Calculated properties

amorphous InGaZnO4 of low density (5.53 g/cm³), Zn atom (bonded to 4 O; 3.82 Å from the defect) at an O vacancy (charge +2; the missing O was bonded to 2 In and 1 Ga; nearest metals In at 2.2 Å, Ga at 2.3 Å, In at 2.4 Å, In at 3.3 Å and Ga at 3.6 Å); DFT-r2SCAN (remark: such values missed their lab check; a learned potential made the glass); ⁶⁷Zn quadrupolar coupling constant C_Q: 20.7 MHz; quadrupole asymmetry parameter η: 0.61
amorphous In-Zn oxide (In:Zn = 1:5), Zn atom (bonded to 4 O; 3.56 Å from the defect) at an O vacancy (charge 0; the missing O was bonded to 4 Zn; nearest metals Zn at 1.4 Å, Zn at 1.7 Å, Zn at 2.1 Å, Zn at 2.5 Å and Zn at 3.6 Å); LAK on r2SCAN geometries (remark: such values missed their lab check; a learned potential made the glass); ⁶⁷Zn quadrupolar coupling constant C_Q: 21.8 MHz
a-In–Ga–Zn–O with cation ratio In:Ga:Zn = 3:1:2, Zn atom (bonded to 5 O; 3.94 Å from the defect) at an O vacancy (charge 0; the missing O was bonded to 2 In and 1 Ga; nearest metals In at 1.5 Å, In at 1.6 Å, Ga at 2.9 Å, Ga at 3.1 Å and In at 3.4 Å); LAK on r2SCAN geometries (remark: such values missed their lab check; a learned potential made the glass; it may ionize in a larger cell; includes a lasting rearrangement of the glass); ⁶⁷Zn quadrupolar coupling constant C_Q: 27.3 MHz
a-In–Ga–Zn–O with cation ratio In:Ga:Zn = 5:1:6, Zn atom (bonded to 5 O; 3.71 Å from the defect) at an O vacancy holding two H (charge 0; as two H on metals; the missing O was bonded to 1 In, 1 Ga and 1 Zn; nearest metals Zn at 1.9 Å, Ga at 1.9 Å, In at 2.3 Å, Zn at 3.4 Å and Zn at 3.5 Å); LAK on r2SCAN geometries (remark: such values missed their lab check; a learned potential made the glass); ⁶⁷Zn quadrupolar coupling constant C_Q: -15.1 MHz
a-In–Ga–Zn–O with cation ratio In:Ga:Zn = 1:1:2, Zn atom (bonded to 4 O; 2.51 Å from the defect) at interstitial H (charge +1; as a hydroxyl; nearest metals Ga at 2.4 Å, Zn at 2.5 Å, Ga at 3.2 Å, In at 3.3 Å and In at 3.6 Å); LAK on r2SCAN geometries (remark: such values missed their lab check; a learned potential made the glass); ⁶⁷Zn quadrupolar coupling constant C_Q: -16.1 MHz
amorphous gallium-zinc oxide (1:5 Ga:Zn), Zn atom (bonded to 4 O; 3.73 Å from the defect) at an O vacancy holding one H (charge +1; as H on metal; the missing O was bonded to 4 Zn; nearest metals Zn at 1.7 Å, Zn at 2.1 Å, Zn at 2.8 Å, Zn at 3.2 Å and Zn at 3.6 Å); DFT-r2SCAN (remark: such values missed their lab check; a learned potential made the glass; includes a lasting rearrangement of the glass); ⁶⁷Zn quadrupolar coupling constant C_Q: 21.2 MHz; quadrupole asymmetry parameter η: 0.61
a-In–Ga–Zn–O with cation ratio In:Ga:Zn = 1:3:6, Zn atom (bonded to 3 O; to 4 O without the defect; 2.36 Å from the defect) at an O vacancy holding one H (charge -1; as H on metal; the missing O was bonded to 1 In, 1 Ga and 1 Zn; nearest metals Ga at 2.1 Å, Zn at 2.3 Å, Zn at 3.1 Å, In at 3.4 Å and Zn at 3.5 Å); DFT-r2SCAN (remark: such values missed their lab check; a learned potential made the glass; it may ionize in a larger cell; metals trap two of the electrons, and in HSE06 such forms are almost never as stable as charge +1); ⁶⁷Zn quadrupolar coupling constant C_Q: 48.5 MHz; quadrupole asymmetry parameter η: 0.42
a-In–Ga–Zn–O with cation ratio In:Ga:Zn = 2:1:1, Zn atom (bonded to 4 O at 1.91 to 2.05 Å), quenched structure 4, no defects; HSE06 on r2SCAN geometries (remark: such values missed their lab check; a learned potential made the glass); ⁶⁷Zn quadrupolar coupling constant C_Q: 31.6 MHz
amorphous In-Ga-Zn oxide (In:Ga:Zn = 3:1:1), Zn atom (bonded to 3 O and 1 H; to 4 O without the defect; 1.75 Å from the defect) at interstitial H (charge -1; as H on metal; nearest metals Zn at 1.6 Å, Zn at 1.7 Å, In at 2.6 Å, In at 2.7 Å and In at 3.5 Å); DFT-r2SCAN (remark: such values missed their lab check; a learned potential made the glass; usually not the lowest form at this charge; includes a lasting rearrangement of the glass; the sign means little, as η is near 1); ⁶⁷Zn quadrupolar coupling constant C_Q: 29.1 MHz; quadrupole asymmetry parameter η: 0.93
amorphous In-Ga-Zn oxide (In:Ga:Zn = 2:2:1), Zn atom (bonded to 4 O at 1.95 to 2.05 Å), defect-free, quenched sample 8; DFT-r2SCAN (remark: such values missed their lab check; a learned potential made the glass); ⁶⁷Zn quadrupolar coupling constant C_Q: -11.9 MHz; quadrupole asymmetry parameter η: 0.70
amorphous In-Zn oxide (In:Zn = 1:2), Zn atom (bonded to 4 O at 1.91 to 2.02 Å) (the lower in coupling of 2 such), defect-free, quenched sample 1; LAK on r2SCAN geometries (remark: such values missed their lab check; a learned potential made the glass; the sign means little, as η is near 1); ⁶⁷Zn quadrupolar coupling constant C_Q: 17.4 MHz
amorphous indium-zinc oxide (1:3 In:Zn), Zn atom (bonded to 4 O; 2.85 Å from the defect) at interstitial H (charge -1; as H on metal; nearest metals Zn at 1.6 Å, Zn at 1.9 Å, In at 2.7 Å, Zn at 2.9 Å and Zn at 2.9 Å); HSE06 on r2SCAN geometries (remark: such values missed their lab check; a learned potential made the glass; usually not the lowest form at this charge; includes a lasting rearrangement of the glass); ⁶⁷Zn quadrupolar coupling constant C_Q: 25.0 MHz